{"formula": "H₃PO₄ attack on cyclic Si(OH)₂O(SiH₂O) (a molecular model of strained SiO₂) in aqueous solution with cleavage of the Si–O bond at Si(OH)₂-O", "case": "with 3 extra explicit water molecules and 1 M etchant, via an associative route", "xc": "ωB97M-V/SMD//B3LYP-D4", "remark": "this method missed its lab check", "relative electronic energy of the adduct intermediate (separated reactants set to zero) [kJ mol⁻¹]": -70.6}